Simulation summary

Crystal	Space group	System	Method	Remark	Result
Pbcn HfO2 (110) slab in vacuum (6 cation layers)	-	indices based on a 4.9 × 5.7 × 5.2 Å unit cell, bare surfaces	r2SCAN+rVV10	not checked against measurements	surface stress f along the 5.20 Å cell axis (f > 0 for tension) -3.06 N/m; surface stress σs perpendicular to the 5.20 Å cell vector (negative if compressive) -0.55 N/m; shear surface stress along the 5.20 Å cell edge (absolute value) 0.03 N/m
bare monoclinic ZrO2(-111)	-	C atom (bonded to 3 H and Si; one of 3 alike) of intact adsorbed SiMe3Cl, coverage 0.75 per nm²	PBEsol ΔSCF on r2SCAN+rVV10 geometries	its lab check passed, but had no case like this; at best metastable, as a reacted form is lower	C 1s XPS peak position on a binding-energy scale zeroed at the adsorbate-free surface's vacuum level and calibrated with one measured line 290.16 eV
an adatom of N on free-standing monolayer 2H-MoTe2	-	-	dielectric-dependent range-separated hybrid r2SCAN	-	favored charge state with the Fermi energy at the gap centre 0.00 e; highest thermodynamically stable charge state 1 e; most negative stable charge state -1 e
Si-terminated MnP-type IrSi(100) with a flat, clean surface	-	cut with its top layer 0.76 Å above the next (Si) layer, primitive surface cell	LAK + Boltzmann transport	the same calculation in r2SCAN missed its lab check on pure metals	1 - p (0 for a specular surface) 0.640; surface-scattering contribution to the resistivity–thickness product per surface, thick-film limit, averaged over current directions 14.03 μΩ cm nm; dρ/d(1/t) per surface in the thick-film limit, J ∥ [010] 1.50 μΩ cm nm; dρ/d(1/t) per surface in the thick-film limit, J ∥ [001] 26.48 μΩ cm nm; surface diffuseness 1 − p of the unrelaxed structure (0 = fully specular) 0.745; dρ/d(1/t) per surface in the thick-film limit for specularity parameter p = 0 21.93 μΩ cm nm
indium gallium zinc oxide	P2/m, monoclinic	F at an interstitial site (F_i), Ga and Zn ordered in rows, charge +2, spin 3/2, about Cs symmetry, nucleus: O with 1 Ga at 1.90 Å and 2 Zn at 2.03 Å, with the most spin	r2SCAN on HSE06 geometries	in a test radical the isotropic part was over 25% off the all-electron value	isotropic ¹⁷O HFCC -26.2 MHz; anisotropic part b of the ¹⁷O hyperfine interaction (A∥ = a_iso + 2b) -28.7 MHz
the reaction Ru(EtCp)(dmpd)* + O* → Ru(dmpd)* + cyclo[C(CH2CH3)(O)CHCHCHCH]* on Ru(0001) precovered with 7.5 O per nm²	-	1.59 nm² cell, dmpd: 2,4-dimethylpentadienyl	harmonic transition-state theory on r2SCAN+rVV10//rev-vdW-DF2	the same calculation in rev-vdW-DF2 missed its lab check on clean surfaces' barriers; the path may rise further; only an estimate, as no saddle converged; may be too fast, as any rise to the separated fragments isn't counted	log10 of the forward rate constant in s⁻¹ at 200 °C, per site at unit coverages -12.7; log10 of the forward rate constant in s⁻¹ at 300 °C, per site at unit coverages -8.0; log10 of the forward rate constant in s⁻¹ at 400 °C, per site at unit coverages -4.8
a bilayer of α-In2Se3 (fourfold side up) on α-In2Se3 (fourfold side down) sliding from AbBcA BaCcB to AbBcA CbAaC stacking	-	under a vertical pressure of 0.5 GPa, sites lettered from the bottom, anions in capitals	r2SCAN+rVV10	not checked against measurements; a layer's own planes slip at some shifts, so it may keep its form only by symmetry; a change to the β form may be easier than sliding	sliding energy barrier 27.97 meV per unit cell; activation energy per unit area for layer sliding 1.991 meV Å⁻²
beta-trisilicon tetranitride	-	Si-site In (In_Si), 1E20 defects/cm3 of charge -3, In shifted off its lattice site (interstitial-like, adjacent vacancy), phonon scattering by carriers not included	HSE06 (partly with r2SCAN force constants) + T-matrix and Boltzmann transport	the same calculation in r2SCAN missed its lab check on dopants that give free carriers; the defect's scattering is probably a little low; this method makes the pure crystal's conductivity far too high	mean phonon-defect scattering rate at 2 THz (force-constant perturbation only) 0.90 ns⁻¹; mean phonon-defect scattering rate at 3 THz (force-constant perturbation only) 14 ns⁻¹; mean phonon-defect scattering rate at 4 THz (force-constant perturbation only) 24 ns⁻¹; mean phonon-defect scattering rate at 6 THz (force-constant perturbation only) 160 ns⁻¹; mean phonon-defect scattering rate at 8 THz (force-constant perturbation only) 200 ns⁻¹; mean phonon-defect scattering rate at 12 THz (force-constant perturbation only) 210 ns⁻¹
surface decomposition of SiCl2I2* to SiCl2I* + I* on the Si termination of TaSi2(10-12)	-	-	harmonic transition-state theory on RPBE//rev-vdW-DF2	the reactant is unbound in this method, so this means little	log10 of the rate constant of the forward reaction in s⁻¹ at 200 °C 10.0; log10 of the rate constant of the forward reaction in s⁻¹ at 300 °C 10.5; log10 of the rate constant of the forward reaction in s⁻¹ at 400 °C 10.8
initially bare TiN(111), ending in Ti, after replacing 3.2 N per nm² by 3 Cl each	-	0.93 nm² cell	r2SCAN+rVV10	from a provisional projection; r2SCAN+rVV10's magnetism here may be an artefact	mean ICOHP per Cl–Ti bond, added Cl with 3 Ti neighbours -2.36 eV; mean ICOBI per Cl–Ti bond, added Cl with 3 Ti neighbours 0.36
Al(C2H5)2Cl adsorbed on Al-terminated Al3Ta(110)	-	-	detailed balance with unit sticking on rev-vdW-DF2	this method missed its lab check on binding energies; some starts fell apart, so it may be short-lived	desorption rate constant at 200 °C, log10(k/s⁻¹) 0.9; desorption rate constant at 300 °C, log10(k/s⁻¹) 3.9; desorption rate constant at 400 °C, log10(k/s⁻¹) 6.0
amorphous Al2O3 surface bearing 7.2 OH groups per nm²	-	reaction MoCl5 → MoCl4* + Cl* at a full inhibitor layer of hexafluoroacetylacetone (enol) (bound by Hhfac + OH* → C5HO2F6* + H2O; 2.7 per nm²), 1.11 nm² supercell	r2SCAN+rVV10	not checked against measurements; an unconfirmed saddle; one patch of a glass that a learned potential made; the slab has a lower form	TS energy relative to separated reactants 1.30 eV; transition-state energy relative to the adsorbed state 1.80 eV; change in transition-state energy due to the inhibitor (inhibited − uninhibited, most favorable site on each) 3.06 eV